## [VF$_{3}$(OH)(H$_{2}$O)$_{2}$] dissolved in water, distorted octahedral, S = 1/2
ωB97M-V/SMD//B3LYP-D4 with no outer waters results
V charge in Knizia's intrinsic atomic orbital scheme: 1.65 e
mean IAO partial charge on the F ligands: -0.53 e
IAO charge on the hydroxide ligand: -0.35 e
IAO group charge averaged over the water ligands: 0.14 e
IAO partial charge of the most positively charged hydrogen atom: 0.440 e
atomic spin population of vanadium: 0.99

## [VOCl$_{2}$(OH)$_{2}$]²⁻ in aqueous solution, trigonal bipyramidal, doublet
ωB97M-V/SMD//B3LYP-D4 with no outer waters results
V charge in Knizia's intrinsic atomic orbital scheme: 1.30 e
mean IAO partial charge on the Cl ligands: -0.70 e
mean partial charge per coordinated hydroxide in the intrinsic atomic orbital basis: -0.60 e
O(oxo) IAO charge: -0.71 e
IAO partial charge of the most positively charged hydrogen atom: 0.368 e
atomic spin population of vanadium: 1.10

## [VF$_{4}$(H$_{2}$O)$_{2}$] dissolved in water, octahedral, S = 1/2
ωB97M-V/SMD//B3LYP-D4 with no outer waters results
V charge in Knizia's intrinsic atomic orbital scheme: 1.71 e
mean IAO partial charge on the F ligands: -0.51 e
IAO group charge averaged over the water ligands: 0.16 e
IAO partial charge of the most positively charged hydrogen atom: 0.441 e
atomic spin population of vanadium: 0.96

## aqueous-phase [VO$_{2}$(H$_{3}$PO$_{4}$)(H$_{2}$O)$_{3}$]+, distorted octahedral, singlet, ligand bound by 1 phosphoryl O, protonated at phosphoryl O ×3; ligand, in any protonation state: phosphate
ωB97M-V/SMD//B3LYP-D4 with no outer waters results
V charge in Knizia's intrinsic atomic orbital scheme: 1.40 e
q$_{IAO}$(H$_{3}$PO$_{4}$ ligand): 0.18 e
mean q$_{IAO}$ per oxo ligand: -0.55 e
IAO group charge averaged over the water ligands: 0.17 e
IAO partial charge of the most positively charged hydrogen atom: 0.461 e

## aqueous-phase [VOF$_{2}$(H$_{2}$O)$_{3}$]+, singlet with a distorted octahedral ligand arrangement
ωB97M-V/SMD//B3LYP-D4 with no outer waters results
V charge in Knizia's intrinsic atomic orbital scheme: 1.60 e
mean IAO partial charge on the F ligands: -0.45 e
IAO group charge averaged over the water ligands: 0.20 e
O(oxo) IAO charge: -0.30 e
IAO partial charge of the most positively charged hydrogen atom: 0.457 e